formula	space group	functional	remark	mixing enthalpy with respect to Cm Cd₃S₂Se and Cm Cd₃Te₂Se [meV per atom]
Cd₃TeSSe	Cm	PBE+D3	doubtful: it includes the strain energy of another functional's geometry	9.756
Cd₆Te₃SSe₂	Cm	PBE+D3	doubtful: it includes the strain energy of another functional's geometry	5.385